Calculated properties

| crystal | system | functional | remark | O K-edge absorption intensity at the top of peak 1 of 3 (as a cross section) [Mb] | O K-edge XAS peak cross-section (peak 2 of 3) [Mb] | O K-edge absorption cross section at the 3rd of 3 peaks [Mb] |
|---|---|---|---|---|---|---|
| amorphous In-Ga-Zn oxide (In:Ga:Zn = 1:4:1) | O atom (neighbours Ga at 1.85 Å (which has 4 O), Ga at 1.86 Å (4 O), Ga at 1.97 Å (5 O)), defect-free, quenched sample 2, 1 eV broadening, energy scale calibrated to ZnO's measured peak | r2SCAN with a full core hole | not checked against measurements; a learned potential made the glass | 1.15 | 0.80 | 0.71 |